First-principles data

At the HSE06 hybrid DFT level, Be on Ga's site next to Hf on Ga's site in β-Ga2O3 [C2/m] (charge +1, spin 1/2, on the Ga site with 4 O at a mean 1.84 Å and the Ga site with 6 O at a mean 2.00 Å, about C1 symmetry, nucleus: O with 1 Be at 1.60 Å and 2 Ga at 1.83 to 1.94 Å, 2.66 Å from the atom with the most spin) shows a spin-up minus spin-down p occupation in the atom's PAW sphere of 0.021 electrons.
At the HSE06 hybrid DFT level, Mg on B's site next to a vacancy of N in h-BN [P63/mmc] (at the measured lattice, charge -1, spin 1/2, about Cs symmetry, nucleus: N with 3 B at 1.43 to 1.46 Å, 1.46 Å from the atom with the most spin, mean of 2 alike) shows a spin-up minus spin-down p occupation in the atom's PAW sphere of -0.002 electrons.
At the HSE06 hybrid DFT level, germanium on the aluminum site neighboring nitrogen on the oxygen site (Ge_Al–N_O) in alpha-aluminum oxide (charge -1, spin 1/2, about C1 symmetry, nucleus: O with 3 Al at 1.79 to 1.91 Å, 2.39 Å from the atom with the most spin) (remark: this charge is never the stable one) shows a spin-up minus spin-down p occupation in the atom's PAW sphere of 0.065 electrons.
According to HSE06 hybrid DFT, Sc on Al's site next to interstitial N in wurtzite AlN [P63mc] (charge +2, spin 1/2, about Cs symmetry, nucleus: N with 4 Al at 1.83 to 1.91 Å, 2.91 Å from the atom with the most spin, mean of 2 alike) has a spin-up minus spin-down p occupation in the atom's PAW sphere of 0.007 electrons.
At the HSE06 hybrid DFT level, Ca on Ga's site next to Li on Ga's site in wurtzite GaN [P63mc] (charge -2, spin 1/2, about Cs symmetry, nucleus: N with 3 Ga at 1.88 to 1.89 Å and 1 Li at 2.00 Å, 3.11 Å from the atom with the most spin, mean of 2 alike) shows a spin-up minus spin-down p occupation in the atom's PAW sphere of 0.015 electrons.